Simulation summary

formula	space group	functional	calculated band gap [eV]
rhombohedral silver tantalate (AgTaO3)	R-3c, no. 167	HSE06	3.44
half-Heusler LuPdSb	F-43m	r²SCAN	0.23
K2ZrO3	P63/mcm	r²SCAN	4.69
triclinic Tl8Si3Te3Se7	P1, no. 1	DD-r2SCANH with spin-orbit coupling	1.32
orthorhombic NiK2As2	Cmcm, no. 63	HSE06	1.41
tetragonal potassium azide	I4/mcm, no. 140	HSE06	5.57
tetragonal BeCaGe	P4/nmm, no. 129	HSE06	0.00
monoclinic ZrMgPbF8	C2/c, no. 15	HSE06	7.10
CaNi4B	P6/mmm	r²SCAN	0.00
monoclinic Al2Ga2SeS5	Cm, no. 8	HSE06	2.45
LaCuSi	P63/mmc	r²SCAN	0.00
rhombohedral ReWB6	R3m, no. 160	r²SCAN	0.00
tetragonal GaZnAuPd	P4/nmm, no. 129	PBE	0.00
triclinic NiBeF6	P-1, no. 2	HSE06	2.43
monoclinic Ir2ZnSe4	C2/m, no. 12	HSE06	0.56
cubic SnPdMgLi	F-43m, no. 216	r2SCAN+rVV10	0.00